{"compound": "Ti2C", "space_group": "P-3m1", "system": "neutral interstitial C, 27-atom cell, Ti-rich", "method": "PET-OMat-S (machine-learned potential)", "formation energy [eV]": 0.41}
{"compound": "NiAs-type PtSn", "system": "substitutional Si on the Pt site, 1 in 16", "method": "HSE06", "remark": "doubtful: it includes the strain energy of another functional's geometry", "substitution energy E_sub [eV]": 2.53}